DFT results

At the r2SCAN meta-GGA level, an In atom (bonded to 6 O; 2.98 Å from the defect) at interstitial H (charge +1; as a hydroxyl; nearest metals Zn at 2.5 Å, Ga at 2.5 Å, In at 2.6 Å, Ga at 2.7 Å and In at 2.8 Å) in amorphous In-Ga-Zn-O (In:Ga:Zn = 2:1:1) (remark: not checked against measurements; a learned potential made the glass; without the cell's charged background, about 0.2 eV higher per unit of positive charge; with the core hole its sign may differ) shows an initial-state In 1s core-level shift (CLS) from the mean In binding energy in the defect-free film of 0.07 eV and an initial-state chemical shift of the In 1s XPS binding energy from the same atom's defect-free value of -0.12 eV. At the GGA-PBEsol level, Nb2Se in C2/m (r2SCAN-optimized geometry with lattice parameters b < c < a) shows an average Fermi velocity of 3.02 ×10⁵ m/s. At the LAK on r²SCAN geometries level, an In atom (bonded to 4 O; to 5 O without the defect; 2.60 Å from the defect) at an O vacancy (charge 0; the missing O was bonded to 3 In and 1 Ga; nearest metals In at 1.7 Å, Ga at 1.8 Å, In at 2.4 Å, In at 2.6 Å and Zn at 3.3 Å) in low-density a-InGaZnO4 model with ρ = 5.53 g·cm⁻³ (remark: such values missed their lab check, which had only other elements; a learned potential made the glass; the sign means little, as η is near 1) shows a quadrupole coupling constant C_Q of ¹¹⁵In of 181 MHz. According to r2SCAN meta-GGA, non-polar orthorhombic (Pbcn) HfO2 with Al on 6.25% of the cation sites and compensating vacancies on 1.56% of the O sites, with the dopants filling adjacent cation planes in turn, normal to the polar phase's c axis (Hf30Al2O63 supercell, cell shape and volume relaxed to zero stress) (remark: not checked against measurements) has a smallest of the three pseudocubic lattice parameters of 4.883 Å, an intermediate pseudocubic lattice constant of 5.195 Å and a longest pseudocubic axis of 5.713 Å. At the r2SCAN meta-GGA level, Bi substituting for Ge at the 30° Shockley partial in Ge in Fd-3m (Burgers vector 1/6⟨112⟩, line along ⟨110⟩, glide plane (111), core structure: glide set, with its core atoms paired along the line, one defect per 16.1 Å of line) (remark: this method missed its lab check in Si) shows a defect–dislocation interaction energy at defect charge q = +1, with attraction counted as positive of 0.29 eV. According to r²SCAN with a full core hole, an O atom (of a hydroxyl; neighbours In at 2.08 Å (which has 5 O), In at 2.13 Å (6 O); H at 0.970 Å; 0.97 Å from the defect) at interstitial H (charge +1; as a hydroxyl; nearest metals In at 2.5 Å, In at 2.7 Å, Ga at 2.7 Å, In at 2.8 Å and In at 2.9 Å) in amorphous In-Ga-Zn-O (In:Ga:Zn = 10:1:1) (smeared by 1 eV, energy axis anchored to the peak position measured for ZnO) (remark: such values missed their lab check; a learned potential made the glass; includes a lasting rearrangement of the glass) has an oxygen K-edge photoabsorption onset (defined by σ reaching 0.25 Mb) of 533.47 eV, an O K-edge XAS intensity-weighted average energy (IWAE, 528–548 eV) of 539.64 eV, a X-ray absorption peak energy Ep (O K edge, 1st of 3 peaks) of 536.2 eV, an O K-edge XAS peak position (peak 2 of 3) of 539.4 eV and an O K-edge photoabsorption peak location (no. 3 of 3) of 546.9 eV. According to HSE06 on r²SCAN geometries, a Ga atom (bonded to 5 O at 1.81 to 2.15 Å) in gallium zinc oxide (amorphous, 1 Ga per 2 Zn) (pristine, quenched model 2) (remark: such values missed their lab check; a learned potential made the glass; the sign means little, as η is near 1) has a ⁷¹Ga NMR quadrupolar coupling parameter C_Q of 28.8 MHz. According to r²SCAN+rVV10, polar orthorhombic (Pca21) ZrO2 with Ca on 6.25% of the cation sites and W on 6.25% of the cation sites (stress-free, one quasi-random Zr28Ca2W2O64 cell) has an orientationally averaged static dielectric constant, clamped cell of 26.6, a static dielectric constant for E ∥ a (long axis), clamped cell of 22.2, a clamped static relative permittivity along b of 28.5 and a static dielectric constant along the polar c axis at fixed strain of 29.0. According to r²SCAN + Landauer transport, S at the Σ19 (331)[1-10] symmetric tilt grain boundary in fcc Cu (interstitial solute, N/A = 0.9 nm⁻²) (remark: this method missed its lab check on pure metals' clean boundaries; may not be converged) has a ΔRA relative to the clean boundary of 0.093 fΩ m², a specific resistance (resistance × area) of 0.347 fΩ m², a ⟨R⟩, average electron reflection probability of 28.7 % and a ballistic Landauer conductance per unit area of 0.8246 ×10¹⁵ S/m². At the rev-vdW-DF2 level, the reaction MoH2Cp2(g) + 4 SiH3Cl(g) → MoSi2(s) + CpH(g) + 2 SiCl2(g) + 5/2 C2H2(g) + 13/2 H2(g) (remark: this method missed its lab check, putting depositions too far uphill) shows a ΔE_elec of reaction of 6.28 eV, a reaction free energy at 200 °C with each gas at 1 bar of 1.27 eV, a reaction free energy at 300 °C with each gas at 1 bar of 0.33 eV and a reaction free energy at 400 °C with each gas at 1 bar of -0.62 eV. According to PBE0-D3(BJ)//ωB97X-D3(BJ), the gas-phase ion-pair formation e⁻ + InH2(SMe) → InH(SMe)⁺ + H⁻ + e⁻ (remark: not checked against measurements) has a minimum energy thermochemically required for the reaction at 0 K of 8.97 eV. At the r²SCAN+rVV10//rev-vdW-DF2 level, CH3CH2CH2CH3 adsorbed on the Si-terminated (112) surface of tetragonal WSi2 (remark: the same calculation in rev-vdW-DF2 missed its lab check) shows an adsorption energy (negative values indicate binding) of -0.40 eV and an E_form using CH4 gas and H2 gas as references of 1.81 eV.